DFT results

HSE06 run on Cl2 P1 Rh1, arsenic replacing phosphorus (As_P) in a sheet, 1 in 9 finished: substitutional energy = 0.54 eV
r2SCAN+rVV10+SOC run on Na4Ag2SbBi (Amm2), neutral Ag vacancy, 32-atom cell, from the pure elements (remark: doubtful: it includes the strain energy of another functional's geometry) finished: E_form = 0.74 eV
HSE06 run on Cu1 O8 P2 Sr2 (001) surface (C2/m, no. 12), 12.6 Å film (remark: not the ground state) finished: IP = 7.11 eV
PBEsol run on B2 Fe5 Si1 (Fmmm, no. 69), lead replacing iron (Pb_Fe) (4-fold site), 1 in 20 finished: density of states within about 0.4 eV of the Fermi energy = 0.912 states/eV per atom, spin polarization near the Fermi level = -38.34 %, net spin magnetization integrated over the cell = 28.95 Bohr magnetons, largest on-site spin moment = 2.113 Bohr magnetons
rev-vdW-DF2 run on Ag7Sn (Fm-3m), Ge substituting for Sn, 1 in 4 (remark: doubtful) finished: density of states within about 0.4 eV of the Fermi energy = 0.298 states/eV per atom
PBEsol run on D019 Ti3In, tantalum replacing titanium (Ta_Ti), 1 in 18 finished: density of states within about 0.4 eV of the Fermi energy = 1.179 states/eV per atom
SevenNet-0 (machine-learned potential) run on La2 Ru1 Zn3 (R-3m, no. 166), neutral lanthanum vacancy (V_La), 24-atom cell, from the pure elements (remark: doubtful: it relaxed to a cell whose proportions differ from the given one's by over 8%) finished: E_form = 0.72 eV
r²SCAN run on Ba2 Ir1 O6 (P6_3mc, no. 186) finished: density of states within about 0.4 eV of the Fermi energy = 0.618 states/eV per atom
r²SCAN run on Sc6MnZnN2 (R32) finished: magnetization M = 0.44 Bohr magnetons per atom
HISS run on Cs2 Se4 Tl1 V1 (I-42m, no. 121) finished: calculated minimum direct energy gap = 2.920 eV
PBEsol+D3 run on Hg2 Mg1 S1 Te3 Zn1 (Amm2, no. 38) finished: formation enthalpy = -0.32 eV/atom
r2SCAN+SOC run on MgZr5Zn4 (P4/mmm), (101) surface, 6.5 Å film finished: density of states within about 0.2 eV of the Fermi energy = 0.896 states/eV per atom